Calculated properties

r2SCAN predicts that molybdenum replacing titanium in antiferrodistortive SrTiO3 (net spin moment: 2 μB for charge 0, 3 μB for charge -1) (remark: depends on the cell's size; may include a distortion of the host itself) has a mass-weighted displacement ΔQ between charge states 0 and -1 of 1.18 amu^½ Å and a maximum atomic displacement between charge states 0 and -1 of 0.05 Å.

DD-r2SCAN gives Ga on Ti's site in rutile TiO2 (P42/mnm) (net spin 2 μB at charge +1 and 1 μB at charge 0) (remark: depends on the cell's size) a mass-weighted displacement ΔQ between charge states +1 and 0 of 3.19 amu^½ Å and a maximum atomic displacement between charge states +1 and 0 of 0.23 Å.

DD-r2SCAN predicts that nickel replacing magnesium in periclase (MgO) (net spin moment: 0 μB for charge +2, 1 μB for charge +1) has a mass-weighted displacement ΔQ between charge states +2 and +1 of 1.64 amu^½ Å and a maximum atomic displacement between charge states +2 and +1 of 0.23 Å.

HSE06 gives nitrogen on the oxygen site near the interface of a-HfO2 on a-InGaZn4O7 (within a-HfO2, 1.7 Å beyond interface 2, first shell of 3 Hf) (remark: one site in one model; a metastable level; includes a wider rearrangement of the stack; not converged with the cell's size; its depth differs with its charge; this method missed its lab check; includes rebonding) a mass-weighted displacement ΔQ between charge states +2 and +1 of 23.8 amu^½ Å.

HSE06 predicts that hydrogen interstitial near the heterointerface of an amorphous La2O3 film on amorphous HfO2 (z = 5.2 Å into a-HfO2 (z = 0 at interface 1), nearest bonded atoms 1 O at q = +1 and 3 Hf at q = -1) (remark: one site in one model; a metastable level; the H stays a proton, with its electrons on the stack's own atoms; this method missed its lab check; includes rebonding) has a mass-weighted displacement ΔQ between charge states 0 and -1 of 10.8 amu^½ Å.

HISS predicts that Mo on Ga's site in β-Ga2O3 (C2/m) (on the Ga site with 6 O neighbours at a mean 2.00 Å, net spin 2 μB at charge +1 and 3 μB at charge 0) has a mass-weighted displacement ΔQ between charge states +1 and 0 of 1.47 amu^½ Å and a maximum atomic displacement between charge states +1 and 0 of 0.11 Å.

r2SCAN gives aluminum replacing silicon paired with aluminum replacing silicon in 4H-SiC (Si(h)–Si(h) pair, M = 1 μB (q = -1), M = 0 μB (q = -2)) (remark: the pair isn't bound at some charges) a mass-weighted displacement ΔQ between charge states -1 and -2 of 0.52 amu^½ Å and a maximum atomic displacement between charge states -1 and -2 of 0.04 Å.

HSE06 gives a near-interface Si_C defect in SiO2/4H-SiC(1-100) (interface 2, 2.1 Å deep in SiC (4H polytype), site with Si coordination number 4) (remark: one site in one model; includes a wider rearrangement of the stack; its rebonding leaves an atom further out short of a bond; not converged with the cell's size; its depth differs with its charge; this method missed its lab check; includes rebonding) a mass-weighted displacement ΔQ between charge states +4 and +2 of 16.0 amu^½ Å.

HISS predicts that nitrogen replacing oxygen in baddeleyite (ZrO2) (O site type: 3 × Zr at mean 2.09 Å, spin polarization 0 μB at q = +3 and 1 μB at q = +2, metastable minimum used for q = +2) (remark: one charge is never the lowest (negative U); the spin is unsure) has a mass-weighted displacement ΔQ between charge states +3 and +2 of 5.16 amu^½ Å and a maximum atomic displacement between charge states +3 and +2 of 0.90 Å.

HISS gives lithium replacing zinc paired with aluminum replacing zinc in InGaZnO4 (P2/m, #10) (cation-ordered structure, total magnetic moment 1 μB for q = +1 and 0 μB for q = 0) a mass-weighted displacement ΔQ between charge states +1 and 0 of 4.34 amu^½ Å and a maximum atomic displacement between charge states +1 and 0 of 0.34 Å.

r2SCAN gives Re on Al's site in alpha-Al2O3 (R-3c) (net spin 1 μB at charge +3 and 2 μB at charge +2) a mass-weighted displacement ΔQ between charge states +3 and +2 of 1.09 amu^½ Å and a maximum atomic displacement between charge states +3 and +2 of 0.13 Å.

HSE06 gives V_Ga near the interface of pseudomorphic In0.5Ga0.5As on InP(001) (interface 1, 2.3 Å into In0.5Ga0.5As, 4×As coordination) (remark: one site in one model; one charge is only metastable; the defect moves or rebonds away from this site; not converged with the cell's size; this method missed its lab check; includes rebonding) a mass-weighted displacement ΔQ between charge states +3 and +1 of 32.9 amu^½ Å.